Calculated properties

Pd₃Au₃Ag₃In₄Sn₂ [R3, #146] was studied in HSE, where its cell volume per atom equals 20.2 Å^3/atom.
VMo [P4/nmm, #129] was studied in MACE-MPA-0 (machine-learned potential), where its cell volume per atom equals 14.7 Å^3/atom.